{"compound": "adsorbate-free Ir(111)", "system": "band of the Ir-H stretch of IrH bonded to 9 Ir (one mode per cell) at the reacting site after the step H2O → OH* + H* (H2O dissociates at a bond to H), slab model with a cell area of 1.0 nm²", "method": "PBEsol", "remark": "the product may have lower forms", "⟨d⟩ of the stretching bonds [Å]": 1.611}
{"compound": "TaSi2", "space_group": "#180", "system": "free-standing [2-1-10] nanowire (d = 1.18 nm), 36-atom Ta12Si24 repeat unit, axial transport at 300 K", "method": "PBEsol on rescaled r2SCAN geometries", "remark": "not checked against measurements; partly reconstructed from the ideal cut", "Sharvin conductance [G₀]": 2.83, "Sharvin conductance per unit area [×10¹⁵ S/m²]": 0.203, "ratio of ballistic conductance per cross-sectional area to that of the bulk": 0.544, "σ/σ_bulk in the constant relaxation time approximation with τ = τ_bulk": 0.229, "percentage of ballistic conductance carried by majority-spin electrons [%]": 56}
{"compound": "Ga2O3 (amorphous)", "system": "Ga atom (bonded to 5 O; 2.87 Å from the defect) at interstitial H (charge -1; as H on metal; nearest metals Ga at 1.6 Å, Ga at 2.0 Å, Ga at 2.7 Å, Ga at 2.9 Å and Ga at 2.9 Å)", "method": "r²SCAN", "remark": "such values missed their lab check; a learned potential made the glass; usually not the lowest form at this charge", "C_Q(⁷¹Ga) [MHz]": 16.6, "EFG asymmetry parameter η": 0.72}
{"compound": "a-In-Ga-O (cation ratio In:Ga = 3:1)", "system": "O atom (bonded to 3 In and 1 Ga at 1.82 to 2.35 Å), sample 5, generated by quenching, no defect introduced", "method": "LAK on r2SCAN geometries", "remark": "such values missed their lab check; a learned potential made the glass", "oxygen-17 quadrupolar coupling C_Q [MHz]": -2.78}